{"formula": "Mo3Si", "sg": "Pm-3n", "case": "yttrium diffusing by the vacancy mechanism, at a Mo lattice site with a paired Mo vacancy, rich limits bounded by the pure elements or by spontaneously forming vacancies, no competing compounds included", "xc": "optB86b-vdW on r2SCAN geometries", "remark": "the same calculation in r2SCAN missed its lab check; diffusion in real samples may be far faster", "Ea for diffusion, equilibrium cv, Mo-rich [eV]": 4.74, "Ea for diffusion, equilibrium cv, Si-rich [eV]": 4.33}
{"formula": "WC", "sg": "P-6m2", "case": "osmium diffusing by the vacancy mechanism, at a W lattice site with a paired W vacancy, rich limits bounded by the pure elements or by spontaneously forming vacancies, no competing compounds included", "xc": "RPBE on r2SCAN geometries", "remark": "the same calculation in r2SCAN missed its lab check; diffusion in real samples may be far faster", "Ea for diffusion, equilibrium cv, W-rich [eV]": 9.85, "Ea for diffusion, equilibrium cv, C-rich [eV]": 9.45}
{"formula": "Ir", "sg": "Fm-3m", "case": "bismuth diffusing by the vacancy mechanism, replacing iridium, with an iridium-site vacancy as its partner", "xc": "optB86b-vdW on r2SCAN geometries", "remark": "the same calculation in r2SCAN missed its lab check on differences between solutes", "intrinsic diffusion activation energy (equilibrium vacancies) [eV]": 3.53, "diffusion activation energy at constant vacancy concentration [eV]": 1.77}
{"formula": "VN", "sg": "P-6m2", "case": "gallium diffusing by the vacancy mechanism, at a N lattice site with a paired N vacancy, rich limits bounded by the pure elements or by spontaneously forming vacancies, no competing compounds included", "xc": "RPBE on r2SCAN geometries", "remark": "the same calculation in r2SCAN missed its lab check; a structure wasn't relaxed in its final electronic state; an upper bound; diffusion in real samples may be far faster", "Ea for diffusion, equilibrium cv, V-rich [eV]": 3.58, "Ea for diffusion, equilibrium cv, N-rich [eV]": 5.52}
{"formula": "RhAl", "sg": "Pm-3m", "case": "tin diffusing by the vacancy mechanism, at an Al lattice site with a paired Al vacancy, rich limits bounded by the pure elements or by spontaneously forming vacancies, no competing compounds included", "xc": "r2SCAN", "remark": "this method missed its lab check; diffusion in real samples may be far faster", "Ea for diffusion, equilibrium cv, Rh-rich [eV]": 1.93, "Ea for diffusion, equilibrium cv, Al-rich [eV]": 3.71}
{"formula": "Ni2Al3", "sg": "P-3m1", "case": "germanium diffusing by the vacancy mechanism, at an Al lattice site with a paired Al vacancy, rich limits bounded by the pure elements or by spontaneously forming vacancies, no competing compounds included", "xc": "PBEsol on r2SCAN geometries", "remark": "the same calculation in r2SCAN missed its lab check; an upper bound; diffusion in real samples may be far faster", "Ea for diffusion, equilibrium cv, Ni-rich [eV]": 2.64, "Ea for diffusion, equilibrium cv, Al-rich [eV]": 3.67}
{"formula": "NiSi2", "sg": "Fm-3m", "case": "rhodium diffusing by the vacancy mechanism, at a Si lattice site with a paired Si vacancy, rich limits bounded by the pure elements or by spontaneously forming vacancies, no competing compounds included", "xc": "PBEsol on r2SCAN geometries", "remark": "the same calculation in r2SCAN missed its lab check; a lower, disordered structure isn't counted; may not be converged with the cell's size; an upper bound; diffusion in real samples may be far faster", "Ea for diffusion, equilibrium cv, Ni-rich [eV]": 1.93, "Ea for diffusion, equilibrium cv, Si-rich [eV]": 2.61}
{"formula": "AuAl2", "sg": "Fm-3m", "case": "iridium diffusing by the vacancy mechanism, at an Al lattice site with a paired Al vacancy, rich limits bounded by the pure elements or by spontaneously forming vacancies, no competing compounds included", "xc": "RPBE on r2SCAN geometries", "remark": "the same calculation in r2SCAN missed its lab check; diffusion in real samples may be far faster", "Ea for diffusion, equilibrium cv, Au-rich [eV]": 1.38, "Ea for diffusion, equilibrium cv, Al-rich [eV]": 2.00}
{"formula": "ZrN", "sg": "Fm-3m", "case": "iron diffusing by the vacancy mechanism, at a N lattice site with a paired N vacancy, rich limits bounded by the pure elements or by spontaneously forming vacancies, no competing compounds included", "xc": "r2SCAN", "remark": "this method missed its lab check; diffusion in real samples may be far faster", "Ea for diffusion, equilibrium cv, Zr-rich [eV]": 2.79, "Ea for diffusion, equilibrium cv, N-rich [eV]": 5.00}
{"formula": "HfC", "sg": "Fm-3m", "case": "titanium diffusing by the vacancy mechanism, at a Hf lattice site with a paired Hf vacancy, rich limits bounded by the pure elements or by spontaneously forming vacancies, no competing compounds included", "xc": "RPBE on r2SCAN geometries", "remark": "the same calculation in r2SCAN missed its lab check; a lower path may be missing; diffusion in real samples may be far faster", "Ea for diffusion, equilibrium cv, Hf-rich [eV]": 12.11, "Ea for diffusion, equilibrium cv, C-rich [eV]": 10.99}
{"formula": "TaN", "sg": "P-62m", "case": "cobalt diffusing by the vacancy mechanism, at a Ta lattice site with a paired Ta vacancy, rich limits bounded by the pure elements or by spontaneously forming vacancies, no competing compounds included", "xc": "RPBE on r2SCAN geometries", "remark": "the same calculation in r2SCAN missed its lab check; may not be converged with the cell's size; a lower path may be missing; diffusion in real samples may be far faster", "Ea for diffusion, equilibrium cv, Ta-rich [eV]": 5.47, "Ea for diffusion, equilibrium cv, N-rich [eV]": 3.50}
{"formula": "TiSi2", "sg": "Cmcm", "case": "rhodium diffusing by the vacancy mechanism, on the Ti site, paired with a V_Ti, axes a < c < b, rich limits from the pure elements or spontaneous vacancy formation, competing phases ignored", "xc": "PBEsol on r2SCAN geometries", "remark": "the same calculation in r2SCAN missed its lab check; diffusion in real samples may be far faster", "Ea for diffusion, equilibrium cv, Ti-rich [eV]": 7.11, "Ea for diffusion, equilibrium cv, Si-rich [eV]": 5.10}